Simulation summary

* amorphous phase of InGaZnO4 (3 K/ps quench), In atom (bonded to 6 O; 3.67 Å from the defect) at an O vacancy (charge +2; the missing O was bonded to 1 In and 2 Ga; nearest metals Ga at 2.2 Å, In at 2.5 Å, Ga at 2.7 Å, Ga at 3.2 Å and In at 3.7 Å): HSE06 on r2SCAN geometries (remark: such values missed their lab check, which had only other elements; a learned potential made the glass; includes a lasting rearrangement of the glass) quadrupole coupling C_Q of ¹¹⁵In -199 MHz